DFT results

Compound  System  Functional  Remark  Thermochemical threshold energy at 0 K [eV]
gas-phase dissociative electron attachment e⁻ + GeMeCl → GeMe + Cl⁻  -  r2SCAN-D4//ωB97X-D3(BJ)  not checked against measurements  0.62
process e⁻ + SnCl₃(NiPr₂) → SnCl₃ + NiPr₂⁻ (dissociative attachment, gas phase)  -  B2GP-PLYP-D3(BJ)//ωB97X-D3(BJ)  not checked against measurements  1.87
AlBr₃⁻ + C₂H₄ channel of dissociative attachment to AlBr₃(C₂H₄) in the gas phase  -  PBE0-D3(BJ)//ωB97X-D3(BJ)  not checked against measurements  -1.05
electron-impact cracking of BH₂(PH₃) gas to BH₂⁺ + PH₃ + 2e⁻  -  PBE0-D3(BJ)//ωB97X-D3(BJ)  not checked against measurements  10.14
the gas-phase dissociative ionization e⁻ + TiF2(NH3) → TiF2⁺ + NH3 + 2 e⁻  -  PBE0-D3(BJ)//ωB97X-D3(BJ)  not checked against measurements  9.13
dissociative attachment (e + PBr → P⁻ + Br, gas phase)  -  PBE0-D3(BJ)//ωB97X-D3(BJ)  not checked against measurements  2.14
electron-impact cracking of TaO(OH)₂ gas to TaO(OH)⁺ + OH + 2e⁻  -  PBE0-D3(BJ)//ωB97X-D3(BJ)  not checked against measurements  13.00
F-loss channel forming Mo(CF₃)F₄⁻ in DEA to gaseous Mo(CF₃)F₅  -  ωB97M-V//ωB97X-D3(BJ)  not checked against measurements  -0.47
the gas-phase dissociative electron attachment e⁻ + HONO → NO2 + H⁻  parent molecule: nitrous acid  ωB97M-V//ωB97X-D3(BJ)  not checked against measurements  2.59
the gas-phase dissociative ionization e⁻ + HNiPr2 → (CH3)2CHNHCH(CH2)CH3⁺ (rearranged) + H + 2 e⁻  parent molecule: diisopropylamine  ωB97M-V//ωB97X-D3(BJ)  -  8.56
gas-phase ion-pair formation e⁻ + SnMe3(OMe) → SnMe3⁺ + OCH3⁻ + e⁻  -  ωB97M-V//ωB97X-D3(BJ)  not checked against measurements  8.31
gas-phase dissociative ionization e⁻ + EtNH2 → CH2NH2 + CH3⁺ + 2 e⁻  parent molecule: ethylamine  r2SCAN-D4//ωB97X-D3(BJ)  -  13.27